First-principles data

We ran HISS on NbSn2Se3S3 in Cm (remark: doubtful: it includes the strain energy of another functional's geometry) and found that its energy of mixing from NbSn2S6 and NbSn2Se6 in the C2/m structure is -9.613 meV/atom.